| Crystal | Symmetry | System | Functional | Remark | Principal ¹⁷⁷Hf hyperfine value (smallest in size) [MHz] | Principal ¹⁷⁷Hf hyperfine value (middle in size) [MHz] | Principal ¹⁷⁷Hf hyperfine value (largest in size) [MHz] |
|---|---|---|---|---|---|---|---|
| baddeleyite-type hafnia | - | N–Ta complex (N_i–Ta_Hf), charge -3, spin 1/2, about C1 symmetry, nucleus: Hf with 7 O at 2.04 to 2.65 Å and 1 N at 2.14 Å, 3.02 Å from the atom with the most spin | HSE06 | hardly checked against measurements for such a metal; the isotropic part lacks core polarization | -10.6 | -12.3 | -14.8 |
| HZO (HfZrO4) | Pc, No. 7 | H–La complex (H_i–La_Hf), polar orthorhombic phase, Hf and Zr in alternate (001) planes, charge +1, spin 1/2, about C1 symmetry, nucleus: Hf with 7 O at 2.03 to 2.25 Å, 2.09 Å from the atom with the most spin | HSE06 | a lower, rearranged state exists; the isotropic part lacks core polarization | -23.7 | -25.3 | -27.1 |